First-principles data

At the HISS level, a film, in (010) orientation, of Ni2SnSb (slab thickness of about 10 Å, indexed in the ordered cell, Sn atoms nearest the surface replaced with Au) shows a work function of 4.9 eV. According to DFT-HSE06, the (110) surface of Ta3Ni2 in I4/mmm (4.5 Å film) has a work function of 4.6 eV. According to DFT-PBEsol, the (101) Ti2Ni2Al surface in P4/mbm (d_slab = 9.6 Å) has a work function of 3.7 eV. According to r2SCAN+SOC, the (110) Ti3W2Zn surface in P4/mmm (d_slab = 4.5 Å) has a work function of 4.5 eV. According to MGGAC, the (11-20) Zr6InC surface in R-3 (d_slab = 12.8 Å) has a work function of 3.6 eV. At the DFT-HSE06 level, the (100) surface of NbRuAu in Cmcm (9.2 Å film) shows a work function of 4.0 eV. At the DFT-r2SCAN level, the (10-10) Sr2Pt3Zn6 surface in P-62m (d_slab = 13.3 Å) shows a work function of 3.2 eV. According to DFT-r2SCAN, the (11-20) surface of Ti2AgCu3 in P3m1 (6.7 Å film) has a work function of 4.0 eV. According to DFT-PBEsol, the (10-10) Ti3Ni3GeSi2 surface in P-62m (d_slab = 10.5 Å) has a work function of 3.7 eV. According to DFT-HSE06, the (10-10) Pd6Ge2S surface in P-62m (d_slab = 6.0 Å) has a work function of 4.7 eV. At the DFT-HSE06 level, the (110) HfZr2Zn3 surface in P4/mmm (d_slab = 7.0 Å) shows a work function of 4.3 eV. At the DFT-HSE06 level, the (100) surface of Mg7InSn2 in I4/mmm (4.8 Å film) shows a work function of 3.6 eV. At the DFT-r2SCAN level, a film, in (110) orientation, of InSb (approx. thickness 8 Å, N instead of the outermost Sb) shows a work function of 4.5 eV. At the DFT (LDA) level, the (110) Mo4Cr surface in I4/m (d_slab = 14.6 Å) shows a work function of 4.3 eV. At the HISS level, the (110) Ti3Cu2 surface in I4/mmm (d_slab = 4.3 Å) shows a work function of 4.3 eV. At the SG4 level, the (010) MgY3Ir3Zn2 surface in Amm2 (d_slab = 12.2 Å) shows a work function of 2.9 eV. According to LAK, a Bi-on-Pt substitution (site 4 of 4) in a sheet of ordered PtS0.75Se1.25 (25% Bi doping) (remark: doubtful) has a work function of 5.3 eV. At the rev-vdW-DF2 level, the (110) Au8Ga2Sb surface in C2/m (d_slab = 7.5 Å) (remark: doubtful: the cells may differ in a second way, such as a distortion that only some of them made, so their differences needn't come from the stated change) shows a work function of 4.9 eV. According to HSEsol, the (11-20) surface of SrRhZnIn in R3m (6.6 Å film) has a work function of 3.5 eV. At the HSE12+SOC level, the (100) TaRhCoZn surface in I-4m2 (d_slab = 6.0 Å) shows a work function of 4.6 eV. At the DFT-r2SCAN level, the (100) La3Mn2N5 surface in Immm (d_slab = 5.4 Å) (remark: not the ground state; doubtful: the cell's symmetry or starting geometry may have kept it from a lower structure) shows a work function of 3.1 eV. According to HISS, the (100) La4HfAs5 surface in I4 (d_slab = 18.8 Å) has a work function of 3.2 eV. At the DFT-r2SCAN level, a film, in (110) orientation, of W2IrRh (approx. thickness 8 Å, Cu instead of the outermost Rh) shows a work function of 4.6 eV. At the DFT-HSE06 level, a film, in (10-11) orientation, of Ta6Al7 (~13 Å thick) shows a work function of 4.0 eV.